Calculated properties

With hybrid DFT (HSE06), we obtain for V3Mo5N8 [#187] an electronic density of states near the Fermi level (within about 0.4 eV) of 0.305 states/eV per atom.
Calculations on Sr-site K (site 1 of 2) in Sr3SbO6 [#148] (1 in 12) with DFT (PBEsol) (remark: doubtful: the average over energy may be far from the value at the Fermi level itself, and can even change the other way) yield an electronic density of states near the Fermi level (within about 0.4 eV) of 0.863 states/eV per atom.
Calculations on a sheet of HfTiSe3Te [Pm] (1 layer) with DFT (r2SCAN) (remark: doubtful: it includes the strain energy of another functional's geometry) yield a formation enthalpy of -1.27 eV/atom.
Calculations on silicon ditelluride [#15] with HSE06+D3(BJ) yield a mean atomic volume of 31.0 Å^3/atom.
With hybrid DFT (HSE06), we obtain for MnPd5As [#123] an electronic density of states near the Fermi level (within about 0.4 eV) of 0.230 states/eV per atom, a DOS spin polarization near E_F of 21.60 % and a max. atomic spin moment m_s of 4.521 μ_B.
With r2SCAN+rVV10, we obtain for Ni substituting for Al in Pt2CuAl [P4/mmm] (1 in 8) an electronic density of states near the Fermi level (within about 0.4 eV) of 0.348 states/eV per atom.
Calculations on a neutral O vacancy (next to 1 Hf and 2 Sn) in HfSnO4 [P-421m] (24-atom cell) with DSH yield a calculated largest energy gap near the Fermi level of 3.228 eV and a calculated highest occupied to lowest unoccupied eigenvalue gap of 3.228 eV.
With DFT (PBEsol), we obtain for ScUCo3Ge [#186] an electronic density of states near the Fermi level (within about 0.4 eV) of 1.165 states/eV per atom and an excess enthalpy over a mechanical mixture of P63/mmc U2Co3Ge and P63/mmc Sc2Co3Ge of 63.89 meV/atom.
Calculations on Bi substituting for Sb in Sn2Sb2Te5 [P-3m1] (1 in 8) with rev-vdW-DF2 yield a substitution energy of -0.26 eV.
With DFT (PBEsol), we obtain for InGaAl8As8Sb2 [#5] a formation enthalpy of -0.32 eV/atom.
Calculations on the (001) surface of InSeO3F [P-1] (19.6 Å film) with hybrid DFT (HSE06) yield a calculated band gap E_g of 4.51 eV.
With SevenNet-0+D3(BJ) (machine-learned potential), we obtain for a neutral Cu vacancy in Cu2TeBr6 [#148] (36-atom cell, from the pure elements) an E_form of 0.04 eV.
Calculations on a neutral Ir vacancy (next to 6 La and 1 Ni) in La6Ir2PtNi [R3] (30-atom cell, from the pure elements) with DFT (r2SCAN) yield an E_form of 1.88 eV.
With DFT (PBEsol), we obtain for SrLaNi10 [Pmmm] an electronic density of states near the Fermi level (within about 0.4 eV) of 1.352 states/eV per atom, a DOS spin polarization near E_F of -31.15 % and a max. atomic spin moment m_s of 0.425 μ_B.
With DFT (PBEsol), we obtain for W2Ru2Cu3Ni [#69] an electronic density of states near the Fermi level (within about 0.4 eV) of 0.745 states/eV per atom, a polycrystalline shear modulus in the Voigt-Reuss-Hill approximation of 66.81 GPa, a Hill-averaged Young's modulus of 184.5 GPa, a polycrystalline Poisson's ratio ν (Hill average) of 0.381, a v_L (polycrystal) of 5.123 km s⁻¹ and a transverse elastic wave velocity in the polycrystal of 2.247 km s⁻¹.
Calculations on WCu4Al3 [#123] with DFT (PBEsol) yield a mean atomic volume of 12.9 Å^3/atom.
Calculations on WPt4Cu3 [#139] with DFT (PBEsol) (remark: without LO-TO splitting) yield a highest Γ-point phonon frequency of 213 cm-1.
With MACE-MPA-0 (machine-learned potential), we obtain for MgPdO3 [#148] a bulk modulus B of 146 GPa.
Calculations on Y3RhPd2InSn2(110) [#38] (3.6 Å film) with AM05 yield a work function of 2.75 eV.
Calculations on Nb24Te7Br [#65] (far pair) with r2SCAN+SOC yield an electronic density of states near the Fermi level (within about 0.4 eV) of 0.539 states/eV per atom.
With LAK, we obtain for a neutral In vacancy in Ir7In [#225] (32-atom cell) (remark: doubtful) an electronic density of states near the Fermi level (within about 0.4 eV) of 0.775 states/eV per atom.
Calculations on a (110) film of Sr3MgIn2 (about 9 Å thick, with Sn for the outermost In) with hybrid DFT (HSE06) yield a work function of 3.16 eV.
Calculations on the (0001) surface of Mn3Ge [P63/mmc] (6.2 Å film) with DFT (PBEsol) (remark: doubtful) yield a surface energy σ of 1.92 J/m2.
With r2SCAN+rVV10, we obtain for silver tantalate(100) [#127] (5.5 Å film) a calculated band gap E_g of 2.68 eV.